Simulation summary

GGA-PBE predicts that TaWCo6 (space group P4/mmm) ([110] axis strained uniaxially by -1.2%) (remark: doubtful) has a magnetic moment of 0.1 μB per atom.